Calculated properties

Sn2Ga3NiLa3 (#189) by r²SCAN -> magnitude of the Ni quadrupole coupling constant 3.58 MHz, highest zero-field quadrupole resonance frequency of the Ni nuclei 1.79 MHz, electric field gradient (EFG) V_zz at gallium nuclei -5.68 ×10²¹ V/m², η_Q(Ga) 0.76, magnitude of the Ga quadrupole coupling constant 23.5 MHz, highest zero-field quadrupole resonance frequency of the Ga nuclei 12.8 MHz
CoTaTi4 (#65) by r²SCAN -> magnitude of the Co quadrupole coupling constant 31.2 MHz, highest zero-field quadrupole resonance frequency of the Co nuclei 6.23 MHz
Zn2Sr6N (#14) by r²SCAN -> magnitude of the N quadrupole coupling constant 0.280 MHz, highest zero-field quadrupole resonance frequency of the N nuclei 0.227 MHz
Ag2AuSnS4 (I-42m) by r²SCAN -> magnitude of the S quadrupole coupling constant 16.8 MHz, highest zero-field quadrupole resonance frequency of the S nuclei 8.88 MHz
double perovskite NbGaCa2O6 by r²SCAN -> magnitude of the Ga quadrupole coupling constant 2.66 MHz, highest zero-field quadrupole resonance frequency of the Ga nuclei 1.35 MHz, electric field gradient (EFG) V_zz at niobium nuclei -1.19 ×10²¹ V/m², η_Q(Nb) 0.60, magnitude of the Nb quadrupole coupling constant 9.23 MHz, highest zero-field quadrupole resonance frequency of the Nb nuclei 1.49 MHz
NbMg14Sb (#187) by r²SCAN -> magnitude of the Sb quadrupole coupling constant 27.7 MHz, highest zero-field quadrupole resonance frequency of the Sb nuclei 8.30 MHz
C14H18Br2N2Pd (#2) by r²SCAN+rVV10 -> magnitude of the Br quadrupole coupling constant 290 MHz, highest zero-field quadrupole resonance frequency of the Br nuclei 145 MHz
MnSbF4 (I41/amd) by r²SCAN+U -> magnitude of the Sb quadrupole coupling constant 947 MHz, highest zero-field quadrupole resonance frequency of the Sb nuclei 284 MHz, electric field gradient (EFG) V_zz at fluorine nuclei 10.0 ×10²¹ V/m², η_Q(F) 0.10
Mo4GaTe4S4 (#216) by r²SCAN -> magnitude of the Mo quadrupole coupling constant 1.71 MHz, highest zero-field quadrupole resonance frequency of the Mo nuclei 0.483 MHz, electric field gradient (EFG) V_zz at tellurium nuclei 15.7 ×10²¹ V/m², η_Q(Te) 0.06, electric field gradient (EFG) V_zz at sulfur nuclei -5.37 ×10²¹ V/m², η_Q(S) 0.18
NaBaAsS3 (P21/c) by r²SCAN+rVV10 -> magnitude of the Ba quadrupole coupling constant 13.8 MHz, highest zero-field quadrupole resonance frequency of the Ba nuclei 6.97 MHz, electric field gradient (EFG) V_zz at arsenic nuclei -17.8 ×10²¹ V/m², η_Q(As) 0.14, magnitude of the As quadrupole coupling constant 134 MHz, highest zero-field quadrupole resonance frequency of the As nuclei 67.2 MHz
Ni2LaCa (#160) by r²SCAN+rVV10 -> magnitude of the La quadrupole coupling constant 24.4 MHz, highest zero-field quadrupole resonance frequency of the La nuclei 5.22 MHz
Ni3CuS8 (#148) by r²SCAN -> magnitude of the Ni quadrupole coupling constant 5.24 MHz, highest zero-field quadrupole resonance frequency of the Ni nuclei 2.74 MHz
LaRuAsN (P4/nmm) by r²SCAN -> magnitude of the Ru quadrupole coupling constant 40.1 MHz, highest zero-field quadrupole resonance frequency of the Ru nuclei 12.0 MHz, electric field gradient (EFG) V_zz at arsenic nuclei 11.3 ×10²¹ V/m², η_Q(As) 0.00, magnitude of the As quadrupole coupling constant 85.3 MHz, highest zero-field quadrupole resonance frequency of the As nuclei 42.6 MHz
AlGaRhNi (#47) by r²SCAN -> magnitude of the Al quadrupole coupling constant 3.77 MHz, highest zero-field quadrupole resonance frequency of the Al nuclei 1.03 MHz
Ga2ZnTe4 (#121) by r²SCAN+rVV10 -> magnitude of the Ga quadrupole coupling constant 0.754 MHz, highest zero-field quadrupole resonance frequency of the Ga nuclei 0.377 MHz, electric field gradient (EFG) V_zz at tellurium nuclei -32.0 ×10²¹ V/m², η_Q(Te) 0.48
ordered Hf1.5Zr0.5Al (#42) by r²SCAN -> magnitude of the Al quadrupole coupling constant 5.03 MHz, highest zero-field quadrupole resonance frequency of the Al nuclei 1.49 MHz